DFT results

formula, space group, case, method, remark, result
BaCaZnBi₂, "Cmc2₁, orthorhombic", -, r2SCAN, -, volume 33.4 Å³ per atom
Ba₅Sr₂, -, "(11-20) film, about 10 Å thick ({110} on the underlying cubic axes)", HSE06, doubtful: this k-mesh is coarse for a metal, workfunction 2.44 eV
Sr₂RuNiSi₂, "P4̄m2, tetragonal", -, r²SCAN+rVV10, -, volume 23.6 Å³ per atom
Fe3Pt5Co2, P2/m, -, BEEF-vdW, -, DOS within ~0.4 eV of EF 0.903 states/eV per atom; DOS spin polarization near EF -56.48 %; highest spin magnetic moment among all atomic sites 3.071 μB
CoNiZnGe, "F4̄3m, cubic", "neutral Zn vacancy, 32-atom cell", r2SCAN, -, DOS within ~0.4 eV of EF 0.345 states/eV per atom; DOS spin polarization near EF 6.55 %; highest spin magnetic moment among all atomic sites 1.210 μB
SrO₂ (strontium peroxide), "Cmcm, orthorhombic", "(100) surface plane, 12.9 Å film", LDA, -, valence band maximum below the vacuum level 4.29 eV
YAgSeTe, "Cmm2, orthorhombic", "neutral Y vacancy (next to 4 Se and 2 Te), 32-atom cell, from the pure elements", r2SCAN, -, ΔEf 6.95 eV
CuTa₂O₆ (copper(II) tantalate), "P1̄, triclinic", -, WC, -, highest spin magnetic moment among all atomic sites 0.000 μB
Mn₂Fe₂Co, "R3̄m, rhombohedral", "(0001) surface plane, 9.9 Å film", r2SCAN, -, surface energy 2.88 J m-2
MnFeAl₂, "I4̄m2, tetragonal", "(100) surface plane, 3.6 Å film", HISS, -, total magnetic moment per atom 1.51 μB/atom
CoGe₂ (cobalt digermanide), -, "(100) film, about 7 Å thick, with Ir for the outermost Co", HISS+SOC, -, computed E_gap 0.00 eV
Li₂ZnSi, "P6₃/mmc, hexagonal", "(0001) surface plane, 16.3 Å film", MS-PBEl, doubtful, workfunction 2.08 eV
La₂YSb₂, "P4/mbm, tetragonal", -, r2SCAN, -, ΔEf -1.23 eV per atom
BaAu₂SnSb, "I4̄m2, tetragonal", "(100) surface plane, 7.1 Å film", LDA, -, workfunction 3.83 eV
FeCo₅, "P4/mmm, tetragonal", -, r2SCAN, -, DOS within ~0.2 eV of EF 0.648 states/eV per atom; DOS spin polarization near EF -63.37 %; highest spin magnetic moment among all atomic sites 2.770 μB
TiCo₂NiSi₂, "Pmn2₁, orthorhombic", "(100) surface plane, 7.2 Å film", r2SCAN, -, DOS within ~0.2 eV of EF 0.655 states/eV per atom
KNaCu₂Te₂, "P3̄m1, trigonal", "(112̄0) surface plane, 11.0 Å film", PBEsol, -, valence band maximum below the vacuum level 4.11 eV
Rh5Co7, P3m1, "Ir substituting for Co (site 1 of 7), 14.3% Ir", optB86b-vdW, -, DOS within ~0.4 eV of EF 1.273 states/eV per atom; DOS spin polarization near EF -10.48 %; net spin magnetization integrated over the cell 11.38 μB; highest spin magnetic moment among all atomic sites 1.792 μB
LaAuSTe, "R3̄m, rhombohedral", "sheet, 2 layers", r²SCAN+D3(BJ), -, energy of cleavage 0.39 J m-2
TaRu₅, "C2/c, monoclinic", "neutral Ru-on-Ta antisite defect, 36-atom cell, Ru-rich", HSE06, doubtful: it includes the strain energy of another functional's geometry, ΔEf 0.51 eV
Pd₅Ag₂Te, "I4mm, tetragonal", "neutral Ag-on-Pd antisite defect (12-fold site), 32-atom cell, from the pure elements", r²SCAN+D3(BJ), -, ΔEf 0.36 eV
IrRh₅Pt₄, "P4/mmm, tetragonal", "Ag atom occupying a Rh lattice site (site 2 of 3), 20% Ag", BEEF-vdW, -, DOS within ~0.4 eV of EF 1.410 states/eV per atom
Pd₂In₃, "P3̄m1, trigonal", -, WC, -, DOS within ~0.2 eV of EF 0.298 states/eV per atom
Ga₂AlPSb₂, "I4̄m2, tetragonal", "neutral Ga-on-Sb antisite defect, 30-atom cell", PBEsol, doubtful, net spin magnetization integrated over the cell 0.130 μB; highest spin magnetic moment among all atomic sites 0.014 μB
Fe₃PtNi₄, "Pmmm, orthorhombic", "neutral Fe vacancy (site 3 of 3), 32-atom cell", PBEsol, -, DOS within ~0.4 eV of EF 0.960 states/eV per atom; DOS spin polarization near EF -45.80 %; net spin magnetization integrated over the cell 41.42 μB; highest spin magnetic moment among all atomic sites 2.904 μB
Hf₂Mo₃Si, "P6₃/mmc, hexagonal", "neutral Si-on-Hf antisite defect, 36-atom cell, from the pure elements", PBEsol, -, ΔEf 1.46 eV
BaSi2, P4332, -, r²SCAN+rVV10, -, computed electronic gap between occupied and empty levels 0.157 eV
L12 Pt3Ag, Pm-3m, "Ca substituting for Ag, 1 in 8", PBEsol, -, DOS within ~0.4 eV of EF 0.862 states/eV per atom
V₆IrAl, "Pm3̄, cubic", "neutral vanadium vacancy, 32-atom cell", r2SCAN, -, average nearest-neighbor outward relaxation at the defect site -0.006 Å; largest displacement of a host atom 0.127 Å
LaInO₃ (lanthanum indate), "P6₃/mmc, hexagonal", "(112̄0) surface plane, 7.6 Å film", HSE06, -, electron affinity (EA) 2.32 eV
TiPtAuCu, "I4̄m2, tetragonal", -, PET-MAD-S 1.6 (machine-learned potential), -, wavenumber of the lowest-lying optical phonon at the Brillouin zone centre (negative if imaginary) 91.38 cm-1
Y₃Pd₂Al₇, "R3̄m, rhombohedral", -, HSE06, -, DOS within ~0.4 eV of EF 0.395 states/eV per atom